DFT results

r2SCAN+rVV10 predicts that a free-standing (101) film of 5 cation layers cut from tetragonal (P42/nmc) HfO2 (indexed on a 3.6 × 3.6 × 5.2 Å cell, with 3 NH3 taken up on each face per 45 Å² cell) (remark: the same calculation in HSE06 missed its lab check; it may have no barrier to the lower form; sensitive to the arrangement of H; only metastable; the k-mesh can miss a band edge) has an ionization energy (IE) from the bulk VBM to the mean vacuum level of the two faces of 5.22 eV.